## half-Heusler BiNiY, (001) biaxial strain, ε = +1%
PBEsol results
lowest Γ-point phonon frequency excluding acoustic modes (imaginary reported as negative): 145.6 cm^-1

## CoMoSi in Pnma
r2SCAN results
length of lattice vector a: 6.019 Å
lattice parameter b: 3.586 Å
lattice parameter c: 6.880 Å
mass density: 8.185 g/cm³
average nearest-neighbour interatomic distance: 2.336 Å
shortest interatomic distance involving Mo: 2.520 Å

## FeGe2 in P4/mmm, no spin
r2SCAN results
volume: 14 Å³/atom

## Mg5Zr4 in I4/mmm, +1% biaxial strain in the (110) plane
EAM (force field) results
E_strain: 1.113 meV per atom
mean in-plane stress (negative in compression): 0.739 GPa

## WNb in Amm2, -1.6% uniaxial deformation along [001]
PBEsol results
average DOS within approximately ±0.2 eV of the Fermi level: 0.614 states/eV per atom
E_strain: 3.168 meV per atom
σ_uniaxial (tensile > 0): -3.678 GPa

## tin(IV) bromide in C2/c, external pressure of 8 GPa
G0W0+BSE results
refractive index n at 589 nm with electron-hole interaction: 2.185

## CdH2 in Pbcn
vdW-DF-C09 results
directionally averaged hole effective mass (harmonic mean): 0.415 m_e
VRH shear modulus G: 20.57 GPa
Young's modulus (Voigt–Reuss–Hill average): 55.16 GPa
VRH Poisson's ratio: 0.341
polycrystalline P-wave velocity: 3.892 km s⁻¹
v_t (polycrystal): 1.913 km s⁻¹

## Sc6AsN5 in P31m, (0001) biaxial strain, ε = -0.5%
SOGGA results
calculated band gap: 1.7 eV

## W5NbTa2 in Cmmm
optPBE-vdW results
volume: 17 Å³/atom

## Cu3Ag5 in I4mm
PET-MAD-S 1.6 (machine-learned potential) results
volume: 15 Å³/atom

## indium fluoride in Pm-3m
PBE0 results
calculated smallest valence-to-conduction band gap at the same k-point: 7.579 eV
measured: InF3 (R-3c): band gap = 8.2 eV

## Au3Ge in Imm2
PET-OMat-S (machine-learned potential) results
bulk modulus: 81 GPa